CuCdAlS3 (010) surface (space group Cm), 5.7 Å thick film; DFT-r2SCAN; IP: 5.3 eV
PdAl3 (space group P21/m); DFT-HSE06; density of states within about 0.4 eV of the Fermi energy: 0.218 states/eV per atom
HfTa4Nb2C7 (space group C2/m), Ta_{Nb}^{0}, 28-atom supercell, referenced to the pure elements; PET-OMAD-S (machine-learned potential); formation energy E_f: -0.1 eV
LaFe2AlO6 (space group Imm2); CHGNet 0.3.0 (machine-learned potential) (remark: without LO-TO splitting); highest phonon wavenumber at q = 0 (without LO–TO splitting): 639 cm-1
AgCdAlTe3 (space group Cm); DFT-PBEsol (remark: without LO-TO splitting); highest phonon wavenumber at q = 0 (without LO–TO splitting): 323 cm-1
RbClF (space group I4/mmm); DFT-PBEsol; effective mass of electrons: 1.45 mₑ
BaCaHgBi2 (space group Cmc2_1); DFT-PBEsol; incompressibility: 33 GPa
Zr3MnAl3Si2 (space group P-62m), (10-10) surface, 22.7 Å film; DFT-PBEsol; surface energy γ: 1.8 J/m²